Task: estimate the evGW0@PBEsol result for Pb3SeTe2 (P-1).
Answer: computed widest gap near the Fermi level 0.677 eV and computed gap between filled and empty levels 0.677 eV

Task: estimate the HLE17 result for ordered In0.375Ga0.125Al0.5N (R-3m, no. 166).
Answer: computed widest gap near the Fermi level 1.702 eV and computed gap between filled and empty levels 1.702 eV

Task: estimate the HSE06 hybrid DFT result for a neutral Cd-on-Mg antisite in Mg2CdZn2O5 (R-3m) (40-atom cell).
Answer: computed widest gap near the Fermi level 2.689 eV and computed gap between filled and empty levels 2.689 eV

Q: What does HISS give for a Ga-on-In substitution (next to 4 As) in ordered In0.5Al0.5P0.25As0.75 (Pmm2, no. 25) (1 in 8)?
A: The computed widest gap near the Fermi level is 2.168 eV and the computed gap between filled and empty levels is 2.168 eV.